Simulation summary

We ran MACE-MPA-0+D3(BJ) (machine-learned potential) on La3AsS3 [P21/m] (-0.8% uniaxial strain along [001]) and found that its strain energy per atom is 0.404 meV per atom and its axial stress under uniaxial loading (tensile positive) is -0.567 GPa.